First-principles data

r2SCAN+rVV10 predicts that an isolated slab with 6 metal-atom layers built from bulk P21/c Hf<sub>0.5</sub>Zr<sub>0.5</sub>O<sub>2</sub> in the (-111) orientation (Hf and Zr alternating by plane, bare surfaces, substitutional Sc on Hf (2) and O vacancies (1) per 44 Å² cell, dopants in the middle of the film) (remark: not checked against measurements) has a mean effective co-ordination number of scandium of 5.85, an average Sc bond length of 2.111 Å, an average Bader charge on the scandium atoms of 2.09 e, a shortest interatomic distance d(Sc–Sc) of 4.30 Å, a distance from the O vacancy to the nearest Sc atom of 2.25 Å and an average change in bond vectors far from the dopants of 0.05 Å.